Simulation summary

* TiNb5Mo6 (space group Immm, No. 71), neutral niobium vacancy (site 2 of 3), 24-atom supercell, referenced to the pure elements: DFT-PBEsol formation energy 4.45 eV
* ordered ZnSe0.25Te0.75 (space group Pmm2, No. 25), neutral tellurium vacancy (site 1 of 2), 32-atom supercell, referenced to the pure elements: hybrid DFT (HSE06) formation energy 3.33 eV
* Sr2CaPd3Sb4 (space group P-4m2, No. 115), neutral antimony-on-palladium antisite defect (5-fold site), 30-atom supercell, referenced to the pure elements: MACE-MPA-0 (machine-learned potential) formation energy 1.93 eV
* SrGe2I6, neutral Ge-on-I antisite (next to 1 Ge and 2 Sr) in a sheet, 27-atom cell, from the pure elements: DFT (LDA) (remark: doubtful: it includes the strain energy of another functional's geometry) formation energy 4.92 eV
* ordered W0.25Mo0.75S0.5Te1.5 (space group Imm2, No. 44), neutral tellurium-on-molybdenum antisite defect (next to 6 Te), 24-atom supercell, referenced to the pure elements: MACE-MPA-0 (machine-learned potential) (remark: doubtful: it includes the strain energy of another functional's geometry) formation energy 3.20 eV
* InAl5PAs5 (space group P3m1), neutral As interstitial, 48-atom cell, from the pure elements: hybrid DFT (HSE06) (remark: doubtful: it includes the strain energy of another functional's geometry) formation energy 3.35 eV
* Mo3Ni2N (space group P4132, No. 213), neutral nitrogen vacancy, 24-atom supercell, referenced to the pure elements: DFT-PBEsol formation energy 2.51 eV
* Co2PdAl3 (space group P4/mmm, No. 123), neutral cobalt vacancy, 24-atom supercell, referenced to the pure elements: SCAN (remark: doubtful: it includes the strain energy of another functional's geometry) formation energy 1.70 eV
* Sc3CoAg2 (space group Cmmm), neutral Ag vacancy (next to 6 Ag and 8 Sc), 36-atom cell, from the pure elements: MS-B86bl (remark: doubtful: it includes the strain energy of another functional's geometry) formation energy 1.45 eV
* monoclinic V6C5 (space group C2/m, No. 12), neutral vanadium vacancy (site 2 of 2), 33-atom host supercell, V-rich regime: PET-OMAD-S (machine-learned potential) formation energy 4.43 eV
* W2Mo3S4Se6 (space group Cm), neutral S-on-Se antisite (site 6 of 6), 30-atom cell, from the pure elements: HSE06+D3(BJ) (remark: doubtful: it includes the strain energy of another functional's geometry) formation energy -0.39 eV
* In5Al2PAs6 (space group I-4m2, No. 119), neutral indium self-interstitial, 28-atom supercell, referenced to the pure elements: DFT-PBEsol formation energy 2.33 eV
* CuInSn (space group R-3m, No. 166), neutral copper vacancy, 24-atom supercell, referenced to the pure elements: DFT (LDA) (remark: doubtful: it includes the strain energy of another functional's geometry) formation energy 0.22 eV
* Mg3WPt12 (space group P4/mmm), neutral Pt vacancy (site 2 of 5), 32-atom cell, from the pure elements: hybrid DFT (HSE06) (remark: doubtful: it includes the strain energy of another functional's geometry) formation energy 1.87 eV
* SrLa3Al8 (space group Cm, No. 8), neutral lanthanum-on-aluminum antisite defect (site 1 of 4), 36-atom supercell, referenced to the pure elements: r2SCAN+SOC (remark: doubtful: it includes the strain energy of another functional's geometry) formation energy 1.83 eV
* LuPdSn (space group P31m), neutral Sn vacancy, 27-atom cell, from the pure elements: DFT (r2SCAN) formation energy 2.21 eV